DFT results

PBEsol gives rhombohedral GaO3Sc (R32, #155) (remark: doubtful) a harmonic average of the effective mass of holes over crystal directions of 1.377 m_e.
rev-vdW-DF2 gives WMo3S8 (P-6m2) a harmonic average of the effective mass of holes over crystal directions of 0.786 m_e.
PBE+D3(BJ) gives rhombohedral Al4As3InP2 (R3m, #160) a harmonic average of the effective mass of holes over crystal directions of 0.279 m_e.
PBEsol+U gives orthorhombic K2LiS4V (Fddd, #70) (+1% isotropic strain within the (001) plane) a harmonic average of the effective mass of holes over crystal directions of 1.725 m_e.
PBE predicts that monoclinic HfOS3Sn (Cm, #8) (+2.4% [010] uniaxial strain) has a harmonic average of the effective mass of holes over crystal directions of 1.179 m_e, an E_strain of 4.295 meV/atom and a tension-positive uniaxial stress of 2.693 GPa.
PBE gives monoclinic O5TaV (Pm, #6) (pressure: 4.5 GPa) a harmonic average of the effective mass of holes over crystal directions of 1.878 m_e.
PBE gives zincblende cadmium monosulfide a harmonic average of the effective mass of holes over crystal directions of 0.296 m_e. As measured, CdS (wurtzite, zincblende) has a hole mass of 0.8 m_e (300 K).
SCAN predicts that trigonal Ge2Te5Y2 (P-3m1, #164) has a harmonic average of the effective mass of holes over crystal directions of 0.449 m_e.
revTPSS gives YSc2In3N6 (C2/m) (+0.5% biaxial strain in the (010) plane) (remark: doubtful) a harmonic average of the effective mass of holes over crystal directions of 0.671 m_e.
PBE predicts that HfZr2O6 (C2) (-2.4% uniaxial strain along [100]) (remark: doubtful) has a harmonic average of the effective mass of holes over crystal directions of 2.449 m_e.
PBEsol predicts that hexagonal BaCl6Sr2 (P-6, #174) (ε_biax = -4.5% in the (0001) plane, all other strains zero) has a harmonic average of the effective mass of holes over crystal directions of 1.110 m_e, an E_strain of 38.34 meV/atom and a ⟨σ_∥⟩ (tension positive) of -5.794 GPa.
PBE gives sanmartinite (zinc tungsten oxide) (ε_biax = +1% in the (001) plane, all other strains zero) (remark: doubtful) a harmonic average of the effective mass of holes over crystal directions of 2.371 m_e.
PBEsol gives monoclinic BN4Sc3 (Pm, #6) (pressure: 6 GPa) a harmonic average of the effective mass of holes over crystal directions of 0.985 m_e.
PBE gives ScTlS2 (P63/mmc) (-1.2% biaxial strain in the (10-10) plane) a harmonic average of the effective mass of holes over crystal directions of 0.329 m_e, an E_strain of 2.383 meV/atom and a ⟨σ_∥⟩ (tension positive) of -1.300 GPa.
PBE predicts that tetragonal Pb2ScNbO6 (PSN) (P4/mmm, #123) (remark: doubtful) has a harmonic average of the effective mass of holes over crystal directions of 0.495 m_e.
PBEsol gives Hf2SiGeO8 (Pmmm) a harmonic average of the effective mass of holes over crystal directions of 2.271 m_e.